With LDA, we obtain for tetragonal Nb3B2 (#127) a D(E) averaged from about 0.4 eV below to about 0.4 eV above E_F of 0.324 states/eV per atom. With r²SCAN+D3(BJ), we obtain for Ti_Zr (next to 3 N) in rhombohedral Zr3CN (#160) (1 in 21) a D(E) averaged from about 0.4 eV below to about 0.4 eV above E_F of 0.440 states/eV per atom, a spin polarization near the Fermi level of -15.87 %, a net spin magnetic moment per cell of 3.889 μ_B and a largest atomic spin magnetic moment of 0.144 μ_B. Calculations on orthorhombic Ti6CrMnIr4 (#38) with HSE06 yield a D(E) averaged from about 0.4 eV below to about 0.4 eV above E_F of 0.269 states/eV per atom. With PBEsol, we obtain for bct In a D(E) averaged from about 0.4 eV below to about 0.4 eV above E_F of 0.453 states/eV per atom.